Relaxed structures from a DFT study of C on Si's site near the interface of nitrided SiO2 on the polar faces of 4H-SiC

They can include metastable forms and reference structures, such as a clean host or a free molecule. Learned potentials proposed many of the starting structures, and made any amorphous part.

A periodic cell (C84H3N13O62Si121, charge -2), relaxed in r2SCAN:
283
Lattice="11.0972 0 0 -0.4268 11.089 0 -0.4669 -0.38 26.8402" pbc="T T T"
C 10.131 2.827 0.632
C 2.088 1.987 0.728
C 3.296 7.208 0.704
C 0.235 7.855 0.705
C 8.016 0.615 0.766
C 1.218 4.98 0.842
C 6.364 6.454 0.764
N 7.108 3.532 0.943
N 5.336 9.459 0.93
N 10.559 10.881 0.907
N 5.016 1.286 0.951
N 4.207 4.206 0.983
N 9.273 5.729 1.008
N 8.441 8.631 0.967
N 2.448 10.163 0.954
Si 7.088 9.873 1.157
Si 1.588 0.248 1.344
Si 9.73 1.062 1.288
Si 6.716 1.803 1.32
Si 0.766 3.242 1.347
Si 5.023 7.77 1.305
Si 2.006 8.468 1.34
Si 10.068 9.19 1.314
Si 3.794 2.505 1.383
Si 8.797 4.026 1.352
Si 5.865 4.698 1.408
Si 2.952 5.432 1.408
Si 8.081 6.977 1.431
Si 4.137 10.673 1.379
Si -0.146 6.165 1.464
C 9.71 1.058 3.217
C 6.716 1.782 3.245
C 0.744 3.254 3.249
C 5 7.683 3.225
C 2.003 8.425 3.244
C 10.148 9.165 3.233
C 7.128 9.902 3.207
C 1.595 0.31 3.252
C 3.73 2.523 3.278
C 8.853 3.993 3.259
C 5.872 4.749 3.294
C 2.888 5.489 3.288
C -0.107 6.209 3.322
C 7.995 6.959 3.308
C 4.146 10.661 3.273
Si 8.832 10.405 3.824
Si 6.3 0.051 3.859
Si 3.301 0.801 3.894
Si 0.309 1.53 3.871
Si 8.419 2.269 3.862
Si 5.447 3.011 3.895
Si 2.454 3.755 3.888
Si 10.554 4.479 3.896
Si 7.577 5.236 3.904
Si 4.595 5.98 3.9
Si 1.601 6.715 3.902
Si 9.702 7.464 3.906
Si 6.712 8.21 3.873
Si 3.725 8.932 3.868
Si 0.735 9.675 3.876
C 6.288 0.075 5.785
C 3.301 0.816 5.797
C 0.316 1.551 5.779
C 8.424 2.29 5.778
C 5.443 3.035 5.795
C 2.451 3.775 5.789
C 10.559 4.506 5.793
C 7.572 5.253 5.801
C 4.589 5.996 5.798
C 1.599 6.732 5.803
C 9.701 7.476 5.801
C 6.705 8.208 5.792
C 3.723 8.942 5.786
C 0.742 9.681 5.784
C 8.847 10.42 5.756
Si 1.594 0.318 6.396
Si 9.701 1.052 6.38
Si 6.719 1.799 6.403
Si 3.737 2.546 6.402
Si 0.745 3.278 6.399
Si 8.845 4.019 6.396
Si 5.865 4.763 6.415
Si 2.885 5.504 6.407
Si -0.117 6.244 6.401
Si 7.99 6.984 6.412
Si 5.005 7.721 6.417
Si 2.02 8.458 6.419
Si 10.128 9.203 6.403
Si 7.14 9.937 6.396
Si 4.156 10.673 6.406
C 1.596 0.326 8.287
C 9.701 1.063 8.274
C 6.717 1.821 8.307
C 3.742 2.565 8.293
C 0.748 3.297 8.292
C 8.841 4.047 8.28
C 5.86 4.782 8.315
C 2.887 5.52 8.298
C -0.121 6.265 8.29
C 7.994 7 8.317
C 5.001 7.734 8.32
C 2.016 8.47 8.328
C 10.13 9.218 8.309
C 7.138 9.952 8.305
C 4.15 10.686 8.315
Si 7.997 0.59 8.928
Si 5.007 1.329 8.934
Si 2.045 2.043 8.888
Si 10.106 2.799 8.863
Si 7.143 3.554 8.93
Si 4.155 4.29 8.946
Si 1.174 5.057 8.891
Si 9.28 5.766 8.93
Si 6.285 6.509 8.945
Si 8.423 8.733 8.938
Si 5.431 9.457 8.944
Si -0.532 10.945 8.93
Si 3.297 7.24 8.959
Si 0.302 7.982 8.95
Si 2.441 10.197 8.955
C 10.098 2.816 10.718
C -0.097 -0.12 10.841
C 7.997 0.613 10.833
C 5 1.345 10.838
C 2.055 2.049 10.758
C 7.149 3.578 10.831
C 1.174 5.087 10.76
C 9.284 5.783 10.841
C 6.287 6.527 10.848
C 8.425 8.759 10.841
C 4.157 4.31 10.864
C 3.288 7.249 10.875
C 0.29 7.995 10.869
C 5.423 9.464 10.852
C 2.434 10.206 10.876
Si 0.742 3.315 11.16
Si 9.721 1.124 11.429
Si 6.707 1.856 11.44
Si 8.876 4.05 11.435
Si 8.003 7.031 11.447
Si 1.6 0.375 11.507
Si 3.716 2.584 11.469
Si 5.878 4.806 11.481
Si 2.852 5.523 11.5
Si -0.111 6.259 11.501
Si 4.995 7.737 11.498
Si 1.993 8.476 11.502
Si 10.131 9.261 11.481
Si 7.128 9.982 11.458
Si 4.151 10.707 11.47
C 0.744 3.325 12.887
C 9.738 1.166 13.324
C 6.69 1.886 13.311
C 8.012 7.059 13.319
C 7.117 10.008 13.35
C 3.703 2.613 13.383
C 8.911 4.054 13.355
C 5.917 4.837 13.397
C 2.83 5.503 13.448
C 4.975 7.726 13.422
C 1.972 8.482 13.394
C 10.127 9.31 13.394
C 4.147 10.708 13.368
C 1.604 0.415 13.505
C -0.12 6.252 13.471
Si 0.365 1.835 13.907
Si 8.419 2.362 13.9
Si 2.221 3.734 13.905
Si -0.368 4.381 13.912
Si 7.675 5.334 13.941
Si 8.817 10.551 13.937
Si 6.264 0.167 13.962
Si 3.349 0.892 14.017
Si 5.439 3.143 14.008
Si 9.688 7.592 13.99
Si 6.706 8.264 13.98
Si 3.687 8.982 13.952
Si 4.562 5.972 14.053
Si 1.573 6.736 14.123
Si 0.727 9.747 14.097
C 0.733 3.3 15.211
O 8.422 2.217 15.534
H 6.713 8.26 15.461
O 3.664 0.995 15.636
O 7.964 5.466 15.559
O 3.482 8.948 15.576
O 8.578 10.749 15.57
N 6.321 0.449 15.706
O 4.568 5.731 15.693
N 9.512 7.82 15.703
N 5.405 3.159 15.774
N 1.623 6.819 15.908
N 0.738 9.463 15.852
Si 7.96 0.785 16.168
Si 5.072 1.514 16.311
H 0.715 3.277 16.3
Si 2.135 8.463 16.352
Si 8.958 6.374 16.468
Si 4.996 4.566 16.762
O 10.326 5.507 16.789
Si -0.634 8.846 16.756
Si 0.595 6.31 17.242
O 8.05 0.939 17.727
O 8.127 6.875 17.728
O 3.831 3.97 17.756
O 6.009 5.338 17.804
O 0.047 7.76 17.761
O 4.864 1.586 17.911
O 2.631 8.452 17.872
O 9.752 9.753 17.902
Si 6.778 6.563 18.563
Si 3.926 2.657 18.735
O 1.158 5.725 18.665
O 5.906 7.913 18.748
O 0.164 0.745 18.948
O 2.463 2.011 18.985
O 5.893 10.577 19.108
Si 7.559 0.525 19.2
O 1.945 10.455 19.32
Si 9.89 10.553 19.319
Si 2.479 8.936 19.406
Si 1.648 0.783 19.629
O 8.835 -0.215 19.835
Si 5.536 9.132 19.784
O 7.356 1.935 19.929
O 7.374 6.204 20.009
O 4.591 3.018 20.131
O 10.153 6.437 20.109
Si 0.699 6.456 20.094
O 3.948 8.97 20.078
O 1.473 7.9 20.155
O 8.808 4.155 20.478
Si 8.78 5.762 20.689
O -0.556 9.927 20.694
Si 7.9 2.95 21.081
O 6.41 9.076 21.123
O 1.414 0.868 21.232
O 1.171 5.667 21.431
Si 5.13 2.664 21.633
O 5.311 1.076 21.824
O 6.538 3.48 21.775
Si 0.497 -0.295 21.953
O 8.886 2.209 22.086
O 8.641 6.187 22.224
O 4.015 3.221 22.642
Si 6.708 9.609 22.648
O 8.06 -0.151 22.709
O 10.539 0.41 22.933
O 0.978 9.837 22.887
Si 1.343 5.722 23.051
Si 9.058 1.028 23.174
O 7.461 8.346 23.288
O 5.31 10.002 23.308
O 3.532 0.152 23.403
Si 5.148 0.461 23.394
Si 7.784 6.793 23.445
O 2.363 6.906 23.464
O 1.946 4.341 23.597
O 6.446 5.9 23.627
O -0.062 5.998 23.782
Si 3.349 3.645 24.033
Si 1.992 10.34 24.065
O 5.71 1.428 24.455
O 9.008 1.821 24.607
O 4.318 4.724 24.748
O 4.611 7.368 24.74
Si 5.369 5.936 24.82
O 8.684 6.662 24.766
Si 3.011 7.546 24.798
O 2.578 9.079 24.877
O 1.614 0.153 25.147
O 2.921 2.499 25.095
Si 10.084 5.967 25.092
O 0.331 2.436 25.221
O 7.681 10.386 25.336
O 9.772 4.379 25.376
Si 9.888 2.759 25.597
Si 1.663 1.67 25.691
O 2.533 6.708 26.119
O -0.275 7.007 26.148
O 6.2 5.897 26.204
C 7.061 10.331 26.355
H 0.785 4.636 26.59

A periodic cell (C84H3N13O62Si121, charge -1, net moment 1 μB), relaxed in r2SCAN:
283
Lattice="11.0972 0 0 -0.4268 11.089 0 -0.4669 -0.38 26.8402" pbc="T T T"
C 10.097 2.804 0.619
C 7.957 0.514 0.724
C 2.079 1.983 0.724
C 3.287 7.216 0.695
C 0.209 7.857 0.695
C 1.201 4.977 0.833
C 6.357 6.443 0.753
N 7.099 3.516 0.939
N 5.408 9.468 0.921
N 2.46 10.16 0.947
N 10.553 10.878 0.892
N 5.003 1.287 0.953
N 4.195 4.203 0.98
N 9.255 5.739 1.001
N 8.38 8.68 0.957
Si 1.596 0.246 1.339
Si 9.734 1.035 1.289
Si 6.675 1.812 1.327
Si 0.752 3.235 1.341
Si 8.786 4.031 1.348
Si 5.029 7.764 1.292
Si 1.997 8.468 1.339
Si 10.05 9.198 1.306
Si 3.777 2.507 1.386
Si 5.851 4.692 1.404
Si 2.94 5.433 1.403
Si 8.057 6.981 1.426
Si 7.095 9.861 1.373
Si 4.148 10.673 1.372
Si -0.159 6.166 1.461
C 1.585 0.306 3.243
C 9.692 1.056 3.204
C 6.713 1.78 3.24
C 0.733 3.254 3.24
C 4.996 7.688 3.216
C 1.996 8.425 3.24
C 10.136 9.165 3.225
C 3.723 2.521 3.276
C 8.845 3.996 3.251
C 5.866 4.751 3.286
C 2.88 5.49 3.28
C -0.116 6.211 3.316
C 7.989 6.969 3.3
C 7.125 9.918 3.265
C 4.145 10.656 3.265
Si 6.278 0.067 3.891
Si 3.292 0.798 3.893
Si 0.304 1.533 3.867
Si 8.412 2.277 3.87
Si 5.438 3.017 3.896
Si 2.446 3.756 3.887
Si 10.548 4.481 3.896
Si 7.57 5.239 3.903
Si 4.586 5.98 3.896
Si 1.593 6.714 3.903
Si 9.697 7.463 3.91
Si 6.701 8.198 3.896
Si 3.716 8.93 3.871
Si 0.73 9.672 3.875
Si 8.845 10.41 3.857
C 6.28 0.08 5.794
C 3.295 0.815 5.791
C 0.308 1.55 5.769
C 8.419 2.29 5.776
C 5.439 3.035 5.79
C 2.445 3.775 5.783
C 10.553 4.506 5.788
C 7.567 5.255 5.795
C 4.584 5.997 5.792
C 1.593 6.732 5.798
C 9.696 7.477 5.799
C 6.699 8.209 5.797
C 3.718 8.942 5.783
C 0.735 9.68 5.779
C 8.846 10.422 5.765
Si 1.588 0.317 6.397
Si 9.698 1.056 6.389
Si 6.714 1.805 6.413
Si 3.731 2.546 6.403
Si 0.739 3.279 6.399
Si 8.841 4.023 6.398
Si 5.86 4.765 6.417
Si 2.879 5.503 6.409
Si -0.121 6.244 6.404
Si 7.988 6.983 6.42
Si 4.997 7.72 6.425
Si 2.014 8.457 6.422
Si 10.127 9.201 6.413
Si 7.135 9.938 6.408
Si 4.146 10.673 6.415
C 1.592 0.326 8.282
C 9.698 1.065 8.274
C 6.714 1.823 8.307
C 3.739 2.565 8.289
C 0.744 3.297 8.287
C 8.837 4.048 8.277
C 5.856 4.782 8.311
C 2.884 5.52 8.295
C -0.124 6.265 8.287
C 7.991 7 8.317
C 4.997 7.734 8.319
C 2.013 8.47 8.326
C 10.128 9.218 8.31
C 7.134 9.952 8.306
C 4.145 10.686 8.316
Si 7.994 0.592 8.932
Si 5.003 1.33 8.938
Si 2.042 2.043 8.89
Si 10.103 2.801 8.865
Si 7.14 3.556 8.934
Si 4.152 4.29 8.948
Si 1.171 5.057 8.893
Si 9.278 5.767 8.934
Si 6.281 6.509 8.949
Si 8.42 8.733 8.943
Si 5.426 9.457 8.949
Si -0.534 10.945 8.934
Si 3.293 7.24 8.962
Si 0.3 7.981 8.954
Si 2.437 10.197 8.958
C 10.097 2.817 10.717
C -0.098 -0.12 10.84
C 7.996 0.613 10.832
C 4.999 1.345 10.837
C 2.054 2.048 10.756
C 7.148 3.579 10.83
C 1.174 5.086 10.758
C 9.283 5.783 10.839
C 6.286 6.527 10.848
C 8.424 8.759 10.84
C 4.156 4.31 10.863
C 3.286 7.249 10.874
C 0.29 7.994 10.867
C 5.422 9.464 10.851
C 2.432 10.206 10.875
Si 0.742 3.315 11.162
Si 9.721 1.124 11.43
Si 6.706 1.856 11.442
Si 8.875 4.05 11.438
Si 8.002 7.031 11.449
Si 1.599 0.376 11.51
Si 3.715 2.584 11.472
Si 5.876 4.806 11.485
Si 2.851 5.523 11.503
Si -0.111 6.258 11.503
Si 4.994 7.735 11.501
Si 1.992 8.476 11.504
Si 10.131 9.26 11.483
Si 7.127 9.982 11.46
Si 4.149 10.708 11.473
C 0.745 3.325 12.888
C 9.738 1.166 13.321
C 6.691 1.886 13.311
C 8.013 7.059 13.318
C 7.118 10.007 13.348
C 3.703 2.613 13.384
C 8.911 4.055 13.354
C 5.918 4.837 13.398
C 2.831 5.502 13.448
C 4.976 7.724 13.423
C 1.973 8.481 13.393
C 10.129 9.309 13.392
C 4.148 10.708 13.367
C 1.605 0.415 13.506
C -0.12 6.251 13.468
Si 0.366 1.835 13.908
Si 8.421 2.362 13.898
Si 2.222 3.733 13.907
Si -0.367 4.38 13.914
Si 7.676 5.334 13.943
Si 8.82 10.55 13.934
Si 6.266 0.166 13.962
Si 3.351 0.891 14.02
Si 5.439 3.143 14.011
Si 9.689 7.591 13.989
Si 6.707 8.264 13.982
Si 3.688 8.982 13.951
Si 4.563 5.97 14.06
Si 1.574 6.735 14.122
Si 0.729 9.747 14.098
C 0.733 3.298 15.211
O 8.426 2.217 15.53
H 6.714 8.261 15.463
O 3.671 0.994 15.637
O 7.967 5.467 15.56
O 3.484 8.951 15.574
O 8.586 10.746 15.566
N 6.33 0.446 15.705
O 4.572 5.725 15.7
N 9.515 7.817 15.701
N 5.408 3.157 15.777
N 1.626 6.817 15.903
N 0.742 9.461 15.854
Si 7.969 0.784 16.163
Si 5.08 1.51 16.311
H 0.714 3.275 16.3
Si 2.14 8.459 16.349
Si 8.966 6.371 16.468
Si 5.013 4.565 16.77
O 10.333 5.504 16.784
Si -0.632 8.844 16.755
Si 0.601 6.309 17.239
O 8.076 0.935 17.72
O 8.148 6.873 17.735
O 3.872 3.971 17.795
O 6.033 5.34 17.804
O 0.053 7.759 17.76
O 4.884 1.577 17.912
O 2.647 8.429 17.867
O 9.744 9.747 17.9
Si 6.794 6.569 18.562
Si 3.943 2.637 18.742
O 1.161 5.727 18.664
O 5.918 7.917 18.739
O 0.168 0.744 18.929
O 2.465 2.01 18.936
O 5.902 10.582 19.093
Si 7.568 0.527 19.186
O 1.957 10.45 19.279
Si 9.893 10.556 19.307
Si 2.494 8.933 19.392
Si 1.662 0.779 19.584
O 8.846 -0.194 19.846
Si 5.548 9.137 19.769
O 7.335 1.939 19.909
O 7.382 6.221 20.017
Si 0.707 6.467 20.086
O 10.16 6.454 20.117
O 3.961 8.98 20.073
O 4.569 2.917 20.178
O 1.487 7.906 20.154
O 8.823 4.154 20.423
Si 8.792 5.757 20.674
O -0.536 9.928 20.675
Si 7.904 2.964 21.033
O 6.438 9.098 21.101
O 1.46 0.865 21.194
O 1.174 5.676 21.427
Si 5.17 2.663 21.669
O 6.558 3.522 21.741
Si 0.541 -0.29 21.913
O 5.45 1.114 21.99
O 8.878 2.204 22.042
O 8.647 6.113 22.23
Si 6.733 9.59 22.634
O 4.083 3.215 22.709
O 8.1 -0.182 22.786
O 10.585 0.437 22.882
O 1.015 9.854 22.866
Si 1.347 5.728 23.04
Si 9.101 1.032 23.115
O 7.502 8.319 23.239
O 5.327 9.95 23.296
O 3.574 0.167 23.431
Si 7.788 6.763 23.424
Si 5.201 0.408 23.5
O 2.37 6.907 23.465
O 1.953 4.341 23.576
O 6.427 5.906 23.622
O -0.053 5.992 23.79
Si 3.347 3.666 24.051
Si 2.012 10.353 24.057
O 9.048 1.796 24.568
O 5.749 1.213 24.706
O 4.301 4.748 24.783
Si 5.366 5.951 24.825
O 8.672 6.645 24.759
O 4.608 7.383 24.777
Si 3.006 7.555 24.797
O 2.579 9.089 24.878
O 1.617 0.163 25.133
O 2.927 2.514 25.109
Si 10.076 5.96 25.082
O 0.338 2.453 25.233
O 9.757 4.371 25.374
O 7.21 10.034 25.483
Si 9.887 2.753 25.577
Si 1.669 1.675 25.686
C 7.566 -0.018 26.059
O 2.509 6.722 26.117
O -0.296 7.007 26.146
O 6.215 5.893 26.201
H 0.771 4.636 26.581

A periodic cell (C84H3N13O62Si121, charge +1, net moment 1 μB), relaxed in r2SCAN:
283
Lattice="11.0972 0 0 -0.4268 11.089 0 -0.4669 -0.38 26.8402" pbc="T T T"
C 10.096 2.797 0.622
C 7.964 0.517 0.747
C 2.078 1.988 0.714
C 6.356 6.439 0.738
C 3.281 7.213 0.689
C 0.202 7.853 0.687
C 1.198 4.978 0.824
N 5.007 1.288 0.935
N 7.097 3.506 0.93
N 8.37 8.691 0.942
N 5.421 9.469 0.92
N 2.47 10.16 0.942
N 10.56 10.877 0.887
N 4.193 4.204 0.969
N 9.255 5.733 0.993
Si 1.615 0.249 1.342
Si 9.814 1.052 1.328
Si 0.76 3.242 1.347
Si 5.021 7.747 1.291
Si 1.995 8.464 1.34
Si 10.059 9.192 1.32
Si 6.631 1.849 1.369
Si 3.767 2.518 1.386
Si 8.79 4.032 1.358
Si 5.843 4.697 1.404
Si 2.935 5.434 1.404
Si 8.055 6.966 1.422
Si 7.075 9.788 1.449
Si 4.143 10.67 1.385
Si -0.158 6.165 1.462
C 1.589 0.307 3.237
C 9.694 1.056 3.207
C 6.717 1.777 3.242
C 0.736 3.255 3.237
C 8.846 3.997 3.248
C 4.998 7.688 3.209
C 1.996 8.425 3.234
C 10.136 9.165 3.222
C 3.725 2.52 3.269
C 5.868 4.752 3.279
C 2.88 5.49 3.275
C -0.115 6.211 3.312
C 7.99 6.972 3.29
C 7.13 9.928 3.283
C 4.148 10.658 3.264
Si 6.27 0.07 3.911
Si 3.293 0.8 3.9
Si 0.317 1.538 3.877
Si 8.418 2.284 3.882
Si 5.433 3.025 3.904
Si 2.448 3.759 3.892
Si 10.552 4.484 3.901
Si 7.571 5.24 3.907
Si 4.585 5.98 3.9
Si 1.594 6.714 3.906
Si 9.7 7.46 3.915
Si 6.698 8.186 3.909
Si 3.714 8.928 3.876
Si 0.735 9.671 3.881
Si 8.859 10.408 3.875
C 6.282 0.082 5.797
C 3.298 0.815 5.789
C 0.31 1.551 5.768
C 8.421 2.291 5.774
C 5.442 3.036 5.788
C 2.448 3.776 5.78
C 10.555 4.507 5.785
C 7.569 5.258 5.791
C 4.587 5.999 5.788
C 1.596 6.733 5.795
C 9.698 7.479 5.796
C 6.701 8.212 5.796
C 3.72 8.944 5.78
C 0.738 9.681 5.776
C 8.849 10.423 5.767
Si 1.59 0.317 6.403
Si 9.701 1.058 6.397
Si 6.716 1.807 6.422
Si 3.732 2.547 6.409
Si 0.743 3.281 6.404
Si 8.845 4.026 6.404
Si 5.863 4.767 6.422
Si 2.882 5.505 6.413
Si -0.118 6.244 6.41
Si 7.992 6.984 6.427
Si 4.997 7.72 6.43
Si 2.016 8.456 6.428
Si 10.131 9.2 6.421
Si 7.137 9.94 6.418
Si 4.146 10.673 6.424
C 1.594 0.327 8.282
C 9.701 1.067 8.274
C 6.716 1.825 8.307
C 3.741 2.567 8.287
C 0.747 3.298 8.285
C 8.839 4.05 8.276
C 5.859 4.784 8.309
C 2.887 5.522 8.293
C -0.122 6.267 8.286
C 7.993 7.002 8.315
C 4.999 7.736 8.318
C 2.015 8.471 8.325
C 10.13 9.219 8.31
C 7.137 9.954 8.306
C 4.147 10.688 8.316
Si 7.997 0.593 8.938
Si 5.006 1.331 8.943
Si 2.045 2.044 8.894
Si 10.107 2.802 8.869
Si 7.143 3.558 8.938
Si 1.175 5.058 8.896
Si 9.281 5.768 8.939
Si 8.424 8.734 8.948
Si -0.531 10.946 8.94
Si 4.155 4.292 8.952
Si 6.284 6.51 8.953
Si 3.296 7.241 8.966
Si 0.303 7.982 8.96
Si 5.429 9.458 8.954
Si 2.439 10.198 8.964
C 10.099 2.819 10.716
C -0.096 -0.118 10.841
C 7.998 0.615 10.832
C 5.001 1.348 10.837
C 2.056 2.049 10.756
C 7.15 3.581 10.829
C 1.175 5.089 10.757
C 9.285 5.786 10.838
C 6.287 6.529 10.846
C 8.426 8.761 10.841
C 4.158 4.312 10.861
C 3.289 7.251 10.873
C 0.291 7.996 10.868
C 5.424 9.466 10.852
C 2.434 10.209 10.875
Si 0.742 3.319 11.165
Si 9.722 1.128 11.436
Si 6.707 1.86 11.447
Si 8.877 4.054 11.442
Si 1.6 0.379 11.517
Si 3.716 2.588 11.477
Si 5.877 4.809 11.489
Si 2.852 5.525 11.507
Si -0.11 6.261 11.509
Si 8.003 7.034 11.454
Si 4.995 7.739 11.506
Si 1.992 8.479 11.509
Si 10.132 9.264 11.489
Si 7.128 9.985 11.467
Si 4.15 10.711 11.478
C 0.748 3.325 12.889
C 9.741 1.168 13.323
C 6.693 1.888 13.313
C 8.015 7.06 13.319
C 3.705 2.615 13.384
C 8.915 4.057 13.352
C 5.92 4.838 13.397
C 2.834 5.503 13.447
C 4.979 7.727 13.422
C 1.977 8.483 13.393
C 10.131 9.311 13.395
C 7.121 10.009 13.352
C 4.152 10.711 13.369
C 1.607 0.416 13.506
C -0.116 6.252 13.468
Si 0.367 1.838 13.913
Si 8.422 2.367 13.902
Si 2.223 3.736 13.912
Si -0.364 4.383 13.918
Si 7.678 5.335 13.944
Si 8.821 10.553 13.942
Si 6.268 0.168 13.969
Si 3.351 0.894 14.024
Si 5.44 3.146 14.013
Si 9.691 7.593 13.991
Si 6.709 8.265 13.987
Si 3.691 8.985 13.954
Si 4.565 5.974 14.059
Si 1.577 6.738 14.124
Si 0.731 9.749 14.102
C 0.735 3.3 15.213
O 8.428 2.226 15.532
H 6.715 8.261 15.468
O 3.67 0.995 15.641
O 7.97 5.463 15.559
O 3.488 8.956 15.575
O 8.587 10.754 15.572
N 6.332 0.452 15.712
O 4.574 5.732 15.697
N 9.518 7.814 15.702
N 5.406 3.159 15.777
N 1.634 6.821 15.902
N 0.744 9.463 15.855
Si 7.972 0.794 16.167
Si 5.08 1.513 16.313
H 0.716 3.278 16.302
Si 2.144 8.464 16.349
Si 8.976 6.362 16.464
Si 5.008 4.567 16.762
O 10.346 5.499 16.774
Si -0.629 8.839 16.753
Si 0.608 6.308 17.233
O 8.078 0.961 17.727
O 8.165 6.851 17.741
O 3.855 3.98 17.781
O 6.031 5.327 17.802
O 0.059 7.757 17.76
O 4.879 1.587 17.917
O 2.653 8.44 17.868
O 9.739 9.74 17.898
Si 6.797 6.558 18.543
Si 3.932 2.652 18.727
O 1.165 5.727 18.662
O 5.925 7.916 18.692
O 0.177 0.731 18.938
O 2.466 2.017 18.969
O 5.91 10.593 19.102
Si 7.58 0.536 19.186
O 1.977 10.453 19.313
Si 9.895 10.546 19.299
Si 2.506 8.931 19.393
Si 1.666 0.776 19.596
Si 5.558 9.125 19.721
O 8.854 -0.191 19.85
O 7.352 1.931 19.951
O 7.367 6.223 20.013
Si 0.704 6.476 20.07
O 10.156 6.472 20.106
O 3.981 8.973 20.07
O 4.575 2.96 20.161
O 1.499 7.907 20.16
O 8.824 4.172 20.445
Si 8.788 5.783 20.659
O -0.546 9.908 20.675
Si 7.92 2.978 21.05
O 6.474 9.053 21.052
O 1.448 0.853 21.213
O 1.154 5.677 21.419
Si 5.164 2.692 21.635
O 6.565 3.507 21.775
Si 0.527 -0.31 21.903
O 5.426 1.114 21.936
O 8.893 2.248 22.096
O 8.644 6.163 22.216
Si 6.756 9.576 22.553
O 4.089 3.17 22.723
O 8.048 -0.144 22.756
O 10.565 0.399 22.893
O 0.995 9.835 22.872
Si 1.324 5.723 23.023
Si 9.102 1.03 23.109
O 5.329 9.924 23.223
Si 5.136 0.332 23.344
O 7.511 8.361 23.274
Si 7.786 6.785 23.414
O 3.542 0.154 23.452
O 2.347 6.901 23.467
O 1.942 4.335 23.555
O 6.413 5.942 23.603
O -0.069 5.967 23.795
Si 3.33 3.673 24.033
Si 1.964 10.324 24.073
O 5.693 1.139 24.634
O 9.004 1.716 24.622
O 4.299 4.748 24.758
Si 5.356 5.959 24.809
O 8.656 6.643 24.76
O 4.59 7.389 24.784
Si 2.985 7.539 24.796
O 2.569 9.081 24.888
O 1.603 0.16 25.14
O 2.926 2.506 25.093
Si 10.056 5.944 25.079
O 0.319 2.44 25.21
O 7.311 10.303 25.309
O 9.719 4.348 25.363
Si 9.873 2.736 25.573
Si 1.658 1.68 25.677
O 2.495 6.707 26.117
O -0.314 6.997 26.143
O 6.206 5.889 26.187
C 7.569 -0.244 26.292
H 0.77 4.639 26.573
